{"formula": "Zr2ScN", "sg": "P63/mmc", "xc": "MACE-MPA-0 (machine-learned potential)", "volume per atom [Å³ per atom]": 18.6}
{"formula": "Cd4Pb3S6Se", "sg": "R3m", "xc": "r²SCAN", "directionally averaged hole effective mass (harmonic mean) [m₀]": 1.438}
{"formula": "SrPbZn₂O₂S₂", "sg": "P3m1", "case": "+2.4% strain along [11-20], no Poisson relaxation", "xc": "r2SCAN+rVV10", "calculated direct gap Eg,dir [eV]": 2.643}
{"formula": "ordered Hf₀.₅Zr₀.₅S₁.₂₅Se₀.₇₅", "sg": "Pm", "case": "under +3% shear between [100] and [010]", "xc": "LDA", "electron band mass [m₀]": 0.41}
{"formula": "Mn₃Sn₂", "sg": "Pnma", "xc": "HSE06", "total magnetic moment per atom [μ_B/atom]": 2.51}
{"formula": "Zr₂Si (dizirconium silicide)", "sg": "Pnma", "case": "(001) biaxial strain, ε = +1.2%", "xc": "PBEsol", "DOS within ~0.4 eV of EF [states/eV per atom]": 0.986, "energy difference ΔE with respect to the unstrained lattice [meV atom⁻¹]": 2.844, "mean in-plane normal stress in the tension-positive convention [GPa]": 2.300}
{"formula": "ordered Mg₀.₂₅Cd₀.₅Zn₀.₂₅Se", "sg": "P-42m", "xc": "GAM", "elastic-constant Debye temperature TD [K]": 215.6}
{"formula": "MoFeIrPb", "sg": "R3m", "case": "on the lattice of MoFeIrGe", "xc": "r²SCAN", "DOS within ~0.4 eV of EF [states/eV per atom]": 0.655, "highest spin moment of any atom [μ_B]": 2.836}
{"formula": "SrBi₂O₄", "sg": "R-3m", "xc": "rev-vdW-DF2", "volume per atom [Å³ per atom]": 19.5}
{"formula": "AgNi₂IO₆", "sg": "R3", "case": "(0001) biaxial strain, ε = -1%", "xc": "r²SCAN", "remark": "not the ground state", "volume per atom [Å³ per atom]": 11.4}
{"formula": "Sn₂Pb₃Se₂Te₃", "sg": "R-3m", "xc": "r²SCAN", "directionally averaged hole effective mass (harmonic mean) [m₀]": 0.116}
{"formula": "Rh₃ReAs₄", "sg": "Pm", "case": "(001) biaxial strain, ε = -2%", "xc": "r²SCAN", "calculated bandgap [eV]": 0.00}